Computed values

compound  case  theory  shortest bond from adsorbate H to surface Ru [Å]
atomic H on Me-amd/Ru(0001) (3.1 Me-amd per nm²)  1.59 nm² cell, Me-amd: N,N'-dimethylacetamidinate  rev-vdW-DF2  1.89